First-principles data

Crystal	System	Theory	Remark	Result
(101) face of alpha-cristobalite SiO₂ carrying 4.9 hydroxyls per square nanometre as single silanols	Cl atom (bonded to Nb; Cl-Nb 2.26 Å) of intact adsorbed NbCl5, surface coverage 0.61 nm⁻²	PBEsol ΔSCF on r2SCAN+rVV10 geometries	its lab check passed, but had no case like this	binding energy E_b of the chlorine 2p3/2 level with respect to the vacuum level of the surface without adsorbates (calibrated to one measured line) 205.23 eV
H-terminated Si(100)-(2×1) (one H per dimer atom)	Cl atom (in Cl3Ga; bonded to Ga; one of 2 alike) of reacted GaCl3 (inserted into a surface Si-Si bond), surface coverage 0.85 nm⁻²	HSE06 ΔSCF on r2SCAN+rVV10 geometries	its lab check passed, but had no case like this; other products may be lower	binding energy E_b of the chlorine 2p3/2 level with respect to the vacuum level of the surface without adsorbates (calibrated to one measured line) 203.09 eV
pristine (0001) facet of α-phase Al₂O₃	Cl atom (in Cl4Nb; bonded to Nb, and to Al of the surface; one of 2 alike) of reacted NbCl5 (split into Cl4Nb (on Al and O) and Cl (on Al)), surface coverage 0.73 nm⁻²	PBEsol ΔSCF on r2SCAN+rVV10 geometries	its lab check passed, but had no case like this; other products may be lower	binding energy E_b of the chlorine 2p3/2 level with respect to the vacuum level of the surface without adsorbates (calibrated to one measured line) 204.49 eV
hydroxylated monoclinic HfO₂(1̄11) surface (2.3 terminal OH/nm², 2.3 bridging OH/nm²)	Cl atom (in Cl2HHfO; bonded to Hf, and to Hf of the surface) of the adsorbed product of the step O-HfCl3* + H2O → O-HfCl2(OH)* + HCl (earlier: HfCl4 binds at O-H and loses Cl as HCl), surface coverage 0.76 nm⁻²	r2SCAN ΔSCF on r2SCAN+rVV10 geometries	its lab check passed, but had no case like this; the product may have lower forms	binding energy E_b of the chlorine 2p3/2 level with respect to the vacuum level of the surface without adsorbates (calibrated to one measured line) 203.67 eV
uncovered (0001) face of ruthenium	Cl atom (bonded to Al, and to Ru of the surface) of intact adsorbed AlMe2Cl, surface coverage 0.99 nm⁻²	r2SCAN ΔSCF on r2SCAN+rVV10 geometries	its lab check passed, but had no case like this; at best metastable, as a reacted form is lower	Cl 2p3/2 binding energy (referenced to the Fermi level, calibrated to one measured line) 198.98 eV